Computed values

HSE06 run on wurtzite aluminium nitride (P63mc), Mn on the Al site, charge +1, spin 3/2, about Cs symmetry, nucleus: Mn with 4 N at 1.87 to 1.90 Å, part of the defect and with the most spin (remark: transition-metal guests' couplings missed their lab check; the orbital term is left out, and may be large) finished: smallest-magnitude principal value of the ⁵⁵Mn hyperfine tensor = -55.1 MHz, manganese-55 hyperfine tensor eigenvalue with the second-largest absolute value = -71.6 MHz, strongest principal component of the manganese-55 hyperfine interaction = -140 MHz, core-polarization contribution to the ⁵⁵Mn isotropic hyperfine constant = -251 MHz
HSE06 run on zinc-blende SiGe (F-43m), Mn on Si's site, an ordered alloy, charge -1, spin 2, about Cs symmetry, nucleus: Mn with 4 Ge at 2.46 to 2.52 Å, part of the defect and with the most spin (remark: transition-metal guests' couplings missed their lab check; may be spin-contaminated; the orbital term is left out, and may be large) finished: smallest-magnitude principal value of the ⁵⁵Mn hyperfine tensor = -38.3 MHz, manganese-55 hyperfine tensor eigenvalue with the second-largest absolute value = -42.9 MHz, strongest principal component of the manganese-55 hyperfine interaction = -71.1 MHz, core-polarization contribution to the ⁵⁵Mn isotropic hyperfine constant = -264 MHz
HSE06 run on rutile titanium(IV) oxide (P42/mnm), Mn on the Ti site, charge -2, spin 5/2, about D2h symmetry, nucleus: Mn with 6 O at 2.07 to 2.11 Å, part of the defect and with the most spin (remark: transition-metal guests' couplings missed their lab check; the orbital term is left out, and may be large) finished: smallest-magnitude principal value of the ⁵⁵Mn hyperfine tensor = -153 MHz, manganese-55 hyperfine tensor eigenvalue with the second-largest absolute value = -155 MHz, strongest principal component of the manganese-55 hyperfine interaction = -156 MHz, core-polarization contribution to the ⁵⁵Mn isotropic hyperfine constant = -233 MHz
HSE06 run on wurtzite gallium mononitride, Mn on the Ga site next to S on the N site, charge +1, spin 2, about Cs symmetry, nucleus: Mn with 3 N at 1.90 to 1.97 Å and 1 S at 2.34 Å, part of the defect and with the most spin (remark: transition-metal guests' couplings missed their lab check; the orbital term is left out, and may be large) finished: smallest-magnitude principal value of the ⁵⁵Mn hyperfine tensor = -17.3 MHz, manganese-55 hyperfine tensor eigenvalue with the second-largest absolute value = -62.2 MHz, strongest principal component of the manganese-55 hyperfine interaction = -90.5 MHz, core-polarization contribution to the ⁵⁵Mn isotropic hyperfine constant = -231 MHz